Q: What does r²SCAN+rVV10 give for the etch step (*C)2Si(OH)2 + H2O(g) → (*C)Si(OH)3 + *CH (H2O breaking the Si-C back bond; once the site has reacted with 1 H2O) on 4H-SiC(0001) slab whose top-layer Si atoms are each capped with a single H (computational cell spanning 0.98 nm² in the surface plane) (remark: on the hexagonally stacked one of this polytype's two terraces; charges from the smooth valence density)?
A: The Bader effective charge of the reacting C atom at the reaction's saddle point is -2.67 e, the Bader effective charge of the reacting Si atom at the reaction's saddle point is 3.01 e, the Bader effective charge of the reacting O atom at the reaction's saddle point is -1.42 e and the Bader effective charge of the reacting H atom at the reaction's saddle point is 0.67 e.

Task: estimate the r²SCAN+rVV10 result for the reaction O-W(NtBu)2(NMe2)* + O3 → O-W(NtBu)2(NMeCH2-OOOH)* (oxidant's insertion; following O-H* + W(NtBu)2(NMe2)2 → O-W(NtBu)2(NMe2)* + HNMe2; the grafted W is bonded to one O of the surface) on α-cristobalite SiO$_2$(101) surface with a single-silanol density of 4.9 nm⁻² (cell cross-section 1.63 nm² parallel to the surface).
Answer: Bader partial charge of the reacting carbon atom at the transition state 0.35 e and Bader partial charge of the reacting hydrogen atom at the transition state 0.33 e

Task: estimate the r²SCAN+rVV10 result for the etch step H2O2(g) → H2O (near the surface, with no covalent bond to it) + O (on a further C and a further H), with the surface's C-H parted (the first reaction of H2O2 near the C-C dimer bond of (*C)2(*CH)CH) on diamond(100)-(2×1):H, one H on each dimer atom (simulation cell with a 1.01 nm² cross-section parallel to the surface).
Answer: atomic charge of the reacting C atom at the transition state from Bader analysis 0.01 e